Relaxed structures from a DFT study of interstitial O at the 1/2⟨111⟩ 71° mixed dislocation in Ta (Im-3m)

They can include metastable forms and reference structures, such as a clean host or a free molecule. Learned potentials proposed many of the starting structures, and made any amorphous part.

The defect in the dipole's cell (OTa414), relaxed in PBEsol with the first 219 atoms held:
415
Lattice="30.8487 0 -0.4737 1.2608 27.9065 0.4453 0 0 8.5265" pbc="T T T"
Ta 30.353 10.195 -0.191
Ta 22.396 5.496 -0.124
Ta 30.56 5.538 -0.113
Ta 26.447 7.771 -0.126
Ta 18.468 7.927 -0.065
Ta 30.692 1.021 -0.037
Ta 14.782 10.532 0.032
Ta 7.152 10.682 0.148
Ta 10.999 13.112 0.087
Ta 7.092 15.407 0.147
Ta 3.541 8.005 0.234
Ta 10.897 8.396 0.165
Ta 3.28 12.8 0.208
Ta 4.018 3.467 0.433
Ta 8.194 5.916 0.442
Ta 8.321 1.388 0.553
Ta 12.544 3.618 0.685
Ta 25.112 5.465 0.83
Ta 16.938 5.655 0.817
Ta 29.119 7.811 0.797
Ta 29.246 3.231 0.864
Ta 21.11 7.844 0.857
Ta 17.312 10.373 0.935
Ta 13.34 8.198 1.018
Ta 13.573 13.009 0.996
Ta 9.647 20.142 1.04
Ta 5.534 22.376 1.026
Ta 9.606 24.735 1.019
Ta 5.402 26.893 0.951
Ta 6.077 8.172 1.098
Ta 9.707 10.812 1.052
Ta 5.829 12.969 1.112
Ta 9.69 15.467 1.05
Ta 5.74 17.719 1.105
Ta 13.751 26.983 1.077
Ta 2.086 10.318 1.183
Ta 2.459 5.63 1.303
Ta 2.677 1.157 1.415
Ta 6.875 3.611 1.431
Ta 11.108 1.388 1.567
Ta 15.388 3.482 1.689
Ta 11.217 5.923 1.664
Ta 27.736 10.117 1.745
Ta 27.831 5.48 1.782
Ta 19.676 5.563 1.765
Ta 23.771 7.785 1.788
Ta 15.867 8.04 1.885
Ta 8.526 8.387 1.937
Ta 4.061 24.584 1.924
Ta 8.203 26.988 1.936
Ta 12.26 10.707 1.957
Ta 8.401 13.1 2.016
Ta 12.291 15.434 1.957
Ta 8.356 17.796 2.011
Ta 4.319 20.026 2.043
Ta 12.322 20.127 1.968
Ta 8.263 22.433 1.974
Ta 12.353 24.729 1.994
Ta 4.626 10.489 2.079
Ta 0.728 12.636 2.148
Ta 4.515 15.278 2.082
Ta 0.925 7.888 2.187
Ta 1.184 3.33 2.306
Ta 5.258 5.752 2.266
Ta 5.515 1.293 2.397
Ta 9.711 3.66 2.478
Ta 13.907 1.295 2.568
Ta 22.396 5.496 2.718
Ta 30.56 5.538 2.73
Ta 14.147 5.773 2.69
Ta 26.447 7.771 2.716
Ta 30.353 10.195 2.651
Ta 30.692 1.021 2.806
Ta 18.468 7.927 2.778
Ta 14.782 10.532 2.874
Ta 10.998 13.112 2.929
Ta 10.988 17.809 2.925
Ta 10.982 22.448 2.926
Ta 6.848 24.683 2.892
Ta 10.978 27.022 2.926
Ta 10.897 8.396 3.007
Ta 7.152 10.682 2.99
Ta 7.092 15.407 2.989
Ta 6.974 20.103 2.959
Ta 3.541 8.005 3.076
Ta 3.28 12.8 3.051
Ta 4.018 3.467 3.275
Ta 8.194 5.916 3.284
Ta 8.321 1.388 3.396
Ta 12.544 3.618 3.527
Ta 29.119 7.81 3.639
Ta 29.246 3.231 3.706
Ta 25.112 5.465 3.672
Ta 16.938 5.655 3.659
Ta 21.11 7.844 3.699
Ta 17.312 10.373 3.777
Ta 13.573 13.009 3.838
Ta 5.402 26.893 3.793
Ta 6.078 8.172 3.94
Ta 13.341 8.199 3.86
Ta 9.707 10.812 3.894
Ta 9.69 15.466 3.893
Ta 5.74 17.719 3.947
Ta 9.647 20.142 3.882
Ta 5.534 22.376 3.869
Ta 9.606 24.735 3.861
Ta 13.751 26.983 3.919
Ta 2.086 10.318 4.026
Ta 5.829 12.969 3.954
Ta 2.459 5.63 4.145
Ta 2.677 1.157 4.257
Ta 6.875 3.611 4.273
Ta 11.108 1.388 4.409
Ta 15.388 3.482 4.531
Ta 11.216 5.923 4.506
Ta 27.831 5.48 4.624
Ta 19.676 5.563 4.607
Ta 23.771 7.785 4.63
Ta 27.736 10.117 4.587
Ta 15.867 8.04 4.727
Ta 8.527 8.387 4.779
Ta 12.26 10.707 4.799
Ta 12.291 15.434 4.799
Ta 12.322 20.127 4.81
Ta 8.263 22.433 4.816
Ta 4.061 24.584 4.767
Ta 12.353 24.729 4.836
Ta 8.203 26.988 4.778
Ta 4.626 10.489 4.921
Ta 8.401 13.1 4.858
Ta 4.515 15.278 4.924
Ta 8.356 17.796 4.853
Ta 4.319 20.026 4.885
Ta 0.925 7.888 5.029
Ta 0.728 12.636 4.99
Ta 1.184 3.33 5.148
Ta 5.258 5.752 5.108
Ta 5.515 1.293 5.239
Ta 9.711 3.66 5.32
Ta 13.907 1.295 5.41
Ta 14.147 5.773 5.532
Ta 30.353 10.195 5.493
Ta 30.692 1.021 5.648
Ta 22.396 5.496 5.561
Ta 30.56 5.538 5.572
Ta 26.447 7.771 5.558
Ta 18.468 7.927 5.62
Ta 14.782 10.532 5.716
Ta 6.848 24.683 5.734
Ta 10.897 8.396 5.849
Ta 7.152 10.682 5.833
Ta 10.999 13.113 5.771
Ta 7.092 15.407 5.831
Ta 10.988 17.809 5.767
Ta 6.974 20.103 5.801
Ta 10.982 22.448 5.768
Ta 10.978 27.022 5.768
Ta 3.541 8.005 5.918
Ta 3.28 12.8 5.893
Ta 4.018 3.467 6.117
Ta 8.194 5.916 6.127
Ta 8.321 1.388 6.238
Ta 12.544 3.618 6.369
Ta 29.246 3.231 6.548
Ta 25.112 5.465 6.514
Ta 16.938 5.655 6.501
Ta 21.11 7.843 6.541
Ta 29.119 7.811 6.482
Ta 17.312 10.373 6.619
Ta 5.402 26.893 6.635
Ta 13.341 8.198 6.702
Ta 9.707 10.812 6.736
Ta 13.573 13.009 6.68
Ta 9.69 15.467 6.735
Ta 9.647 20.142 6.724
Ta 5.534 22.376 6.711
Ta 9.606 24.735 6.703
Ta 6.077 8.172 6.782
Ta 5.829 12.969 6.796
Ta 5.74 17.719 6.789
Ta 13.751 26.983 6.761
Ta 2.086 10.318 6.868
Ta 2.459 5.63 6.987
Ta 2.677 1.157 7.099
Ta 6.875 3.611 7.115
Ta 11.108 1.388 7.251
Ta 11.217 5.923 7.347
Ta 15.388 3.482 7.373
Ta 19.676 5.563 7.45
Ta 27.736 10.117 7.43
Ta 27.831 5.48 7.467
Ta 23.771 7.785 7.473
Ta 15.867 8.04 7.57
Ta 8.527 8.387 7.621
Ta 12.26 10.707 7.641
Ta 12.291 15.434 7.642
Ta 4.061 24.584 7.609
Ta 8.203 26.988 7.62
Ta 8.401 13.1 7.7
Ta 8.356 17.796 7.695
Ta 4.319 20.026 7.727
Ta 12.322 20.127 7.653
Ta 8.263 22.433 7.659
Ta 12.353 24.729 7.678
Ta 4.626 10.49 7.763
Ta 0.728 12.636 7.832
Ta 4.515 15.278 7.767
Ta 0.925 7.888 7.871
Ta 1.184 3.33 7.99
Ta 5.258 5.752 7.95
Ta 5.515 1.293 8.081
Ta 9.712 3.66 8.162
Ta 13.907 1.295 8.252
Ta 14.147 5.772 8.374
Ta 10.988 17.809 8.61
Ta 6.974 20.103 8.643
Ta 10.982 22.448 8.611
Ta 6.848 24.683 8.577
Ta 10.978 27.022 8.611
Ta 22.346 0.939 -0.159
Ta 18.208 3.35 -0.178
Ta 30.269 14.942 -0.195
Ta 26.489 3.179 -0.103
Ta 22.479 10.153 -0.086
Ta 26.403 12.441 -0.138
Ta 22.522 14.897 -0.093
Ta 18.66 12.714 -0.03
Ta 14.874 15.334 0.026
Ta 19.154 22.265 0.077
Ta 19.36 26.76 0.205
Ta 23.549 24.318 0.253
Ta 27.776 26.535 0.373
Ta 27.933 22.011 0.505
Ta 16.728 1.165 0.712
Ta 25.117 0.895 0.834
Ta 20.988 3.248 0.792
Ta 25.105 10.1 0.83
Ta 29.001 12.505 0.767
Ta 25.099 14.793 0.822
Ta 28.951 17.225 0.774
Ta 25.241 19.486 0.798
Ta 21.218 12.58 0.882
Ta 17.433 15.202 0.933
Ta 21.319 17.388 0.861
Ta 13.613 17.757 0.995
Ta 17.629 19.989 0.964
Ta 13.697 22.417 1.035
Ta 1.229 24.451 0.959
Ta 21.933 22.162 1.061
Ta 17.883 24.569 1.091
Ta 1.966 15.113 1.182
Ta 1.706 19.911 1.161
Ta 22.187 26.635 1.195
Ta 26.377 24.253 1.29
Ta 30.582 26.624 1.366
Ta 30.838 22.168 1.499
Ta 19.551 1.036 1.695
Ta 27.693 14.807 1.739
Ta 31.472 17.424 1.684
Ta 27.89 0.926 1.823
Ta 23.742 3.186 1.764
Ta 19.878 10.25 1.841
Ta 23.802 12.473 1.793
Ta 19.975 15.055 1.839
Ta 23.84 17.2 1.779
Ta 27.599 19.522 1.84
Ta 20.236 19.875 1.841
Ta 16.119 12.862 1.904
Ta 16.214 17.665 1.907
Ta 16.412 22.35 1.984
Ta 24.87 21.991 2.133
Ta 20.698 24.45 2.073
Ta 16.54 26.888 2.066
Ta 24.981 26.529 2.197
Ta 29.219 24.306 2.337
Ta 30.266 14.943 2.647
Ta 22.343 0.935 2.684
Ta 26.489 3.179 2.739
Ta 18.209 3.35 2.664
Ta 26.403 12.44 2.704
Ta 22.518 14.894 2.746
Ta 26.394 17.093 2.703
Ta 22.771 19.712 2.706
Ta 30.028 19.746 2.674
Ta 22.479 10.152 2.756
Ta 18.659 12.714 2.811
Ta 18.775 17.538 2.802
Ta 2.569 26.758 2.817
Ta 14.873 15.332 2.868
Ta 14.977 20.07 2.894
Ta 2.785 22.285 2.931
Ta 19.141 22.262 2.919
Ta 3.16 17.595 3.049
Ta 15.104 24.67 2.962
Ta 19.355 26.763 3.046
Ta 23.534 24.294 3.088
Ta 27.766 26.52 3.211
Ta 27.877 22.001 3.338
Ta 16.729 1.165 3.554
Ta 20.988 3.248 3.635
Ta 29.001 12.504 3.609
Ta 28.95 17.227 3.615
Ta 25.21 19.501 3.619
Ta 25.116 0.892 3.675
Ta 25.104 10.099 3.672
Ta 21.215 12.573 3.721
Ta 25.092 14.784 3.663
Ta 21.307 17.376 3.709
Ta 17.428 15.197 3.775
Ta 13.609 17.756 3.837
Ta 17.607 19.983 3.803
Ta 1.228 24.448 3.803
Ta 21.896 22.137 3.877
Ta 13.695 22.417 3.877
Ta 17.879 24.571 3.935
Ta 1.966 15.113 4.024
Ta 1.71 19.911 4.004
Ta 22.179 26.625 4.034
Ta 26.361 24.244 4.125
Ta 30.576 26.618 4.206
Ta 30.832 22.164 4.343
Ta 19.548 1.034 4.535
Ta 31.471 17.424 4.526
Ta 23.741 3.184 4.606
Ta 23.798 12.468 4.638
Ta 27.695 14.806 4.58
Ta 23.846 17.153 4.613
Ta 27.891 0.925 4.663
Ta 19.877 10.248 4.683
Ta 16.116 12.86 4.746
Ta 19.967 15.044 4.68
Ta 27.574 19.514 4.686
Ta 20.172 19.871 4.679
Ta 16.206 17.66 4.75
Ta 16.409 22.351 4.826
Ta 20.692 24.434 4.921
Ta 16.54 26.887 4.908
Ta 24.774 21.998 4.952
Ta 24.982 26.53 5.034
Ta 29.214 24.298 5.178
Ta 22.343 0.937 5.525
Ta 18.208 3.349 5.506
Ta 26.402 12.438 5.546
Ta 30.269 14.941 5.49
Ta 26.407 17.071 5.542
Ta 22.668 19.566 5.452
Ta 30.021 19.741 5.512
Ta 26.489 3.178 5.58
Ta 22.478 10.15 5.598
Ta 22.515 14.888 5.592
Ta 18.767 17.535 5.65
Ta 18.656 12.711 5.654
Ta 14.872 15.331 5.711
Ta 14.978 20.069 5.739
Ta 2.569 26.757 5.659
Ta 2.785 22.285 5.772
Ta 19.123 22.267 5.768
Ta 15.103 24.669 5.805
Ta 3.159 17.596 5.891
Ta 23.528 24.339 5.929
Ta 19.359 26.757 5.888
Ta 27.77 26.525 6.054
Ta 27.911 21.994 6.179
Ta 16.727 1.166 6.396
Ta 25.117 0.896 6.518
Ta 20.988 3.248 6.477
Ta 25.105 10.099 6.514
Ta 29.003 12.501 6.451
Ta 25.097 14.781 6.508
Ta 28.956 17.223 6.458
Ta 25.202 19.432 6.453
Ta 21.216 12.573 6.565
Ta 17.428 15.2 6.618
Ta 21.295 17.351 6.552
Ta 1.23 24.448 6.644
Ta 13.611 17.756 6.68
Ta 17.618 19.986 6.652
O 23.713 20.94 6.69
Ta 21.947 22.145 6.721
Ta 13.695 22.417 6.72
Ta 1.706 19.911 6.847
Ta 17.876 24.573 6.776
Ta 1.967 15.113 6.865
Ta 22.181 26.634 6.881
Ta 26.394 24.263 6.968
Ta 30.582 26.622 7.047
Ta 30.839 22.164 7.184
Ta 19.55 1.038 7.377
Ta 23.743 3.187 7.448
Ta 27.698 14.804 7.426
Ta 31.474 17.424 7.368
Ta 27.892 0.927 7.505
Ta 19.878 10.249 7.526
Ta 23.801 12.468 7.477
Ta 19.972 15.05 7.524
Ta 23.838 17.178 7.469
Ta 27.576 19.521 7.518
Ta 20.236 19.878 7.534
Ta 16.119 12.863 7.589
Ta 16.213 17.663 7.592
Ta 16.415 22.35 7.67
Ta 20.69 24.458 7.763
Ta 16.539 26.888 7.75
Ta 25.04 22.052 7.909
Ta 24.984 26.534 7.881
Ta 29.228 24.312 8.018
Ta 26.398 17.09 8.38
Ta 22.799 19.728 8.387
Ta 30.021 19.742 8.351
Ta 18.785 17.547 8.491
Ta 2.57 26.758 8.501
Ta 14.983 20.069 8.579
Ta 2.787 22.285 8.614
Ta 15.105 24.669 8.647
Ta 3.16 17.596 8.734

The defect in the dipole's cell (OTa414), relaxed in PBEsol with the first 216 atoms held:
415
Lattice="30.8487 0 -0.4737 1.2608 27.9065 0.4453 0 0 8.5265" pbc="T T T"
Ta 30.353 10.195 -0.191
Ta 30.56 5.538 -0.113
Ta 26.447 7.771 -0.126
Ta 18.468 7.927 -0.065
Ta 22.48 10.155 -0.084
Ta 14.782 10.532 0.032
Ta 18.66 12.712 -0.027
Ta 14.874 15.332 0.028
Ta 7.152 10.682 0.148
Ta 10.999 13.112 0.087
Ta 7.092 15.407 0.147
Ta 3.541 8.005 0.234
Ta 10.897 8.396 0.165
Ta 3.28 12.8 0.208
Ta 4.018 3.467 0.433
Ta 8.194 5.916 0.442
Ta 8.321 1.388 0.553
Ta 12.544 3.618 0.685
Ta 16.938 5.655 0.817
Ta 29.119 7.811 0.797
Ta 25.105 10.104 0.831
Ta 21.11 7.844 0.857
Ta 17.312 10.373 0.935
Ta 21.218 12.58 0.885
Ta 17.432 15.199 0.94
Ta 13.34 8.198 1.018
Ta 13.573 13.009 0.996
Ta 13.613 17.757 0.997
Ta 9.647 20.142 1.04
Ta 13.698 22.417 1.038
Ta 9.606 24.735 1.019
Ta 6.077 8.172 1.098
Ta 9.707 10.812 1.052
Ta 5.829 12.969 1.112
Ta 9.69 15.467 1.05
Ta 13.751 26.983 1.077
Ta 2.086 10.318 1.183
Ta 2.459 5.63 1.303
Ta 6.875 3.611 1.431
Ta 11.108 1.388 1.567
Ta 15.388 3.482 1.689
Ta 11.217 5.923 1.664
Ta 27.736 10.117 1.745
Ta 19.676 5.563 1.765
Ta 23.771 7.785 1.788
Ta 19.88 10.25 1.843
Ta 15.867 8.04 1.885
Ta 8.526 8.387 1.937
Ta 16.119 12.861 1.906
Ta 16.213 17.662 1.913
Ta 8.203 26.988 1.936
Ta 12.26 10.707 1.957
Ta 8.401 13.1 2.016
Ta 12.291 15.434 1.957
Ta 8.356 17.796 2.011
Ta 12.322 20.127 1.968
Ta 8.263 22.433 1.974
Ta 12.353 24.729 1.994
Ta 4.626 10.489 2.079
Ta 4.515 15.278 2.082
Ta 0.925 7.888 2.187
Ta 5.258 5.752 2.266
Ta 5.515 1.293 2.397
Ta 9.711 3.66 2.478
Ta 13.907 1.295 2.568
Ta 30.56 5.538 2.73
Ta 14.147 5.773 2.69
Ta 26.447 7.771 2.716
Ta 30.353 10.195 2.651
Ta 18.468 7.927 2.778
Ta 22.48 10.155 2.758
Ta 18.66 12.712 2.816
Ta 14.782 10.532 2.874
Ta 10.998 13.112 2.929
Ta 14.874 15.332 2.871
Ta 10.988 17.809 2.925
Ta 14.983 20.069 2.899
Ta 10.982 22.448 2.926
Ta 10.978 27.022 2.926
Ta 10.897 8.396 3.007
Ta 7.152 10.682 2.99
Ta 7.092 15.407 2.989
Ta 6.974 20.103 2.959
Ta 15.106 24.668 2.965
Ta 3.541 8.005 3.076
Ta 3.28 12.8 3.051
Ta 4.018 3.467 3.275
Ta 8.194 5.916 3.284
Ta 8.321 1.388 3.396
Ta 12.544 3.618 3.527
Ta 29.119 7.81 3.639
Ta 16.938 5.655 3.659
Ta 21.11 7.844 3.699
Ta 25.105 10.104 3.673
Ta 21.218 12.58 3.727
Ta 17.312 10.373 3.777
Ta 13.573 13.009 3.838
Ta 17.432 15.2 3.783
Ta 13.613 17.757 3.839
Ta 6.078 8.172 3.94
Ta 13.341 8.199 3.86
Ta 9.707 10.812 3.894
Ta 9.69 15.466 3.893
Ta 9.647 20.142 3.882
Ta 13.698 22.417 3.88
Ta 9.606 24.735 3.861
Ta 13.751 26.983 3.919
Ta 2.086 10.318 4.026
Ta 5.829 12.969 3.954
Ta 2.459 5.63 4.145
Ta 6.875 3.611 4.273
Ta 11.108 1.388 4.409
Ta 15.388 3.482 4.531
Ta 11.216 5.923 4.506
Ta 19.676 5.563 4.607
Ta 23.771 7.785 4.63
Ta 27.736 10.117 4.587
Ta 15.867 8.04 4.727
Ta 19.88 10.25 4.685
Ta 16.119 12.861 4.748
Ta 8.527 8.387 4.779
Ta 12.26 10.707 4.799
Ta 12.291 15.434 4.799
Ta 16.213 17.662 4.755
Ta 12.322 20.127 4.81
Ta 8.263 22.433 4.816
Ta 12.353 24.729 4.836
Ta 8.203 26.988 4.778
Ta 4.626 10.489 4.921
Ta 8.401 13.1 4.858
Ta 4.515 15.278 4.924
Ta 8.356 17.796 4.853
Ta 0.925 7.888 5.029
Ta 5.258 5.752 5.108
Ta 5.515 1.293 5.239
Ta 9.711 3.66 5.32
Ta 13.907 1.295 5.41
Ta 14.147 5.773 5.532
Ta 30.353 10.195 5.493
Ta 30.56 5.538 5.572
Ta 26.447 7.771 5.558
Ta 18.468 7.927 5.62
Ta 22.48 10.155 5.601
Ta 14.782 10.532 5.716
Ta 18.66 12.712 5.658
Ta 14.874 15.332 5.713
Ta 14.984 20.069 5.741
Ta 10.897 8.396 5.849
Ta 7.152 10.682 5.833
Ta 10.999 13.113 5.771
Ta 7.092 15.407 5.831
Ta 10.988 17.809 5.767
Ta 6.974 20.103 5.801
Ta 10.982 22.448 5.768
Ta 15.106 24.668 5.807
Ta 10.978 27.022 5.768
Ta 3.541 8.005 5.918
Ta 3.28 12.8 5.893
Ta 4.018 3.467 6.117
Ta 8.194 5.916 6.127
Ta 8.321 1.388 6.238
Ta 12.544 3.618 6.369
Ta 16.938 5.655 6.501
Ta 21.11 7.843 6.541
Ta 29.119 7.811 6.482
Ta 25.105 10.104 6.515
Ta 17.312 10.373 6.619
Ta 21.218 12.58 6.569
Ta 17.432 15.199 6.625
Ta 13.341 8.198 6.702
Ta 9.707 10.812 6.736
Ta 13.573 13.009 6.68
Ta 9.69 15.467 6.735
Ta 13.613 17.757 6.681
Ta 9.647 20.142 6.724
Ta 13.698 22.417 6.722
Ta 9.606 24.735 6.703
Ta 6.077 8.172 6.782
Ta 5.829 12.969 6.796
Ta 13.751 26.983 6.761
Ta 2.086 10.318 6.868
Ta 2.459 5.63 6.987
Ta 6.875 3.611 7.115
Ta 11.108 1.388 7.251
Ta 11.217 5.923 7.347
Ta 15.388 3.482 7.373
Ta 19.676 5.563 7.45
Ta 27.736 10.117 7.43
Ta 23.771 7.785 7.473
Ta 19.88 10.25 7.527
Ta 15.867 8.04 7.57
Ta 8.527 8.387 7.621
Ta 12.26 10.707 7.641
Ta 16.119 12.861 7.591
Ta 12.291 15.434 7.642
Ta 16.213 17.662 7.598
Ta 8.203 26.988 7.62
Ta 8.401 13.1 7.7
Ta 8.356 17.796 7.695
Ta 12.322 20.127 7.653
Ta 8.263 22.433 7.659
Ta 12.353 24.729 7.678
Ta 4.626 10.49 7.763
Ta 4.515 15.278 7.767
Ta 0.925 7.888 7.871
Ta 5.258 5.752 7.95
Ta 5.515 1.293 8.081
Ta 9.712 3.66 8.162
Ta 13.907 1.295 8.252
Ta 14.147 5.772 8.374
Ta 10.988 17.809 8.61
Ta 6.974 20.103 8.643
Ta 14.983 20.069 8.584
Ta 10.982 22.448 8.611
Ta 15.106 24.668 8.65
Ta 10.978 27.022 8.611
Ta 22.329 0.95 -0.183
Ta 18.205 3.351 -0.183
Ta 30.262 14.941 -0.194
Ta 26.487 3.184 -0.111
Ta 22.396 5.501 -0.126
Ta 26.4 12.444 -0.131
Ta 22.517 14.903 -0.076
Ta 26.377 17.096 -0.11
Ta 30.697 1.026 -0.045
Ta 19.155 22.254 0.098
Ta 23.488 24.322 0.18
Ta 19.35 26.757 0.194
Ta 27.797 26.582 0.315
Ta 27.924 22.015 0.539
Ta 16.724 1.165 0.705
Ta 25.113 0.912 0.807
Ta 20.985 3.251 0.784
Ta 25.112 5.47 0.825
Ta 29 12.503 0.77
Ta 25.091 14.798 0.84
Ta 28.938 17.216 0.774
Ta 25.188 19.552 0.793
Ta 29.247 3.234 0.861
Ta 21.308 17.375 0.892
Ta 17.624 19.983 0.98
Ta 5.537 22.373 1.03
Ta 1.239 24.446 0.962
Ta 5.409 26.895 0.952
Ta 5.739 17.718 1.104
Ta 21.946 22.135 1.066
Ta 26.249 24.452 1.06
Ta 17.879 24.563 1.09
Ta 1.964 15.113 1.182
Ta 1.702 19.908 1.157
Ta 22.154 26.639 1.166
Ta 30.602 26.632 1.347
Ta 2.68 1.161 1.412
Ta 30.858 22.157 1.524
Ta 19.534 1.037 1.681
Ta 31.466 17.42 1.685
Ta 27.893 0.931 1.807
Ta 23.743 3.193 1.752
Ta 27.832 5.483 1.779
Ta 23.8 12.477 1.803
Ta 27.689 14.801 1.751
Ta 23.827 17.207 1.815
Ta 19.972 15.048 1.853
Ta 27.57 19.48 1.856
Ta 20.223 19.87 1.877
Ta 4.075 24.588 1.927
Ta 4.324 20.021 2.044
Ta 16.415 22.347 1.992
Ta 0.729 12.634 2.149
Ta 24.894 22.031 2.125
Ta 20.693 24.429 2.056
Ta 16.539 26.885 2.062
Ta 24.936 26.585 2.17
Ta 1.186 3.333 2.302
O 26.867 22.92 2.275
Ta 29.314 24.36 2.326
Ta 30.265 14.935 2.65
Ta 22.33 0.944 2.665
Ta 26.49 3.183 2.729
Ta 18.206 3.351 2.661
Ta 22.396 5.498 2.717
Ta 26.4 12.442 2.711
Ta 26.379 17.088 2.726
Ta 30.032 19.714 2.665
Ta 30.696 1.029 2.801
Ta 22.517 14.901 2.767
Ta 18.778 17.537 2.823
Ta 22.746 19.7 2.752
Ta 2.582 26.766 2.812
Ta 2.804 22.283 2.931
Ta 19.153 22.253 2.94
Ta 6.854 24.683 2.894
Ta 3.159 17.593 3.047
Ta 23.508 24.318 3.037
Ta 19.347 26.754 3.034
Ta 27.765 26.526 3.176
Ta 16.724 1.164 3.547
Ta 28.193 21.871 3.489
Ta 25.115 0.893 3.647
Ta 20.984 3.248 3.628
Ta 29.001 12.501 3.613
Ta 28.942 17.206 3.621
Ta 25.184 19.526 3.624
Ta 29.245 3.231 3.701
Ta 25.112 5.465 3.669
Ta 25.091 14.795 3.682
Ta 21.307 17.37 3.735
Ta 17.624 19.982 3.821
Ta 1.257 24.463 3.802
Ta 5.408 26.895 3.793
Ta 5.741 17.717 3.947
Ta 21.945 22.132 3.903
Ta 5.541 22.374 3.872
Ta 17.88 24.561 3.932
Ta 1.965 15.111 4.024
Ta 1.714 19.9 4.001
Ta 26.387 24.203 4.031
Ta 22.165 26.622 4.008
Ta 30.586 26.622 4.19
Ta 2.679 1.16 4.256
Ta 30.929 22.152 4.378
Ta 19.541 1.03 4.525
Ta 31.47 17.419 4.532
Ta 27.887 0.921 4.645
Ta 23.74 3.183 4.596
Ta 27.831 5.479 4.621
Ta 23.799 12.476 4.645
Ta 27.691 14.797 4.594
Ta 19.972 15.048 4.696
Ta 23.828 17.205 4.656
Ta 27.548 19.451 4.709
Ta 20.225 19.869 4.719
Ta 16.415 22.347 4.833
Ta 4.068 24.588 4.769
Ta 4.326 20.021 4.887
Ta 20.693 24.426 4.896
Ta 16.54 26.884 4.904
Ta 0.73 12.634 4.992
Ta 24.823 21.982 4.981
Ta 24.976 26.524 4.991
Ta 1.183 3.33 5.145
Ta 29.225 24.282 5.15
Ta 22.34 0.929 5.506
Ta 18.208 3.349 5.502
Ta 30.264 14.937 5.493
Ta 30 19.752 5.498
Ta 30.69 1.017 5.64
Ta 26.488 3.175 5.57
Ta 22.396 5.497 5.558
Ta 26.401 12.443 5.553
Ta 22.518 14.901 5.607
Ta 26.379 17.076 5.572
Ta 22.748 19.707 5.595
Ta 18.778 17.537 5.666
Ta 6.85 24.683 5.736
Ta 2.575 26.761 5.656
Ta 2.806 22.281 5.782
Ta 19.15 22.253 5.783
Ta 3.159 17.593 5.891
Ta 23.536 24.299 5.872
Ta 19.351 26.751 5.875
Ta 27.76 26.515 6
Ta 27.932 21.966 6.233
Ta 16.724 1.164 6.389
Ta 25.118 0.895 6.486
Ta 20.987 3.246 6.469
Ta 29.248 3.231 6.542
Ta 25.112 5.466 6.51
Ta 29.001 12.502 6.456
Ta 25.091 14.794 6.526
Ta 28.941 17.217 6.467
Ta 25.188 19.515 6.474
Ta 21.309 17.375 6.577
Ta 1.237 24.451 6.646
Ta 5.407 26.894 6.637
Ta 17.624 19.983 6.663
Ta 21.939 22.138 6.748
Ta 5.54 22.374 6.715
Ta 5.74 17.718 6.79
Ta 1.696 19.906 6.843
Ta 17.881 24.562 6.774
Ta 22.165 26.623 6.844
Ta 1.963 15.114 6.866
Ta 26.366 24.247 6.867
Ta 30.573 26.613 7.029
Ta 2.676 1.156 7.097
Ta 30.848 22.164 7.213
Ta 19.536 1.036 7.364
Ta 23.74 3.193 7.436
Ta 27.688 14.802 7.438
Ta 31.462 17.426 7.371
Ta 27.897 0.936 7.484
Ta 27.831 5.481 7.463
Ta 23.799 12.477 7.488
Ta 19.972 15.048 7.537
Ta 23.83 17.204 7.502
Ta 27.552 19.51 7.557
Ta 20.223 19.87 7.561
Ta 4.07 24.584 7.614
Ta 4.317 20.024 7.729
Ta 16.416 22.347 7.676
Ta 20.692 24.433 7.741
Ta 16.54 26.885 7.746
Ta 0.73 12.635 7.834
Ta 24.833 22.007 7.782
Ta 24.971 26.542 7.83
Ta 1.186 3.331 7.987
Ta 29.206 24.292 8.004
Ta 30.006 19.748 8.343
Ta 22.745 19.703 8.434
Ta 18.779 17.537 8.507
Ta 2.574 26.755 8.496
Ta 2.794 22.283 8.623
Ta 6.85 24.682 8.578
Ta 3.154 17.596 8.732
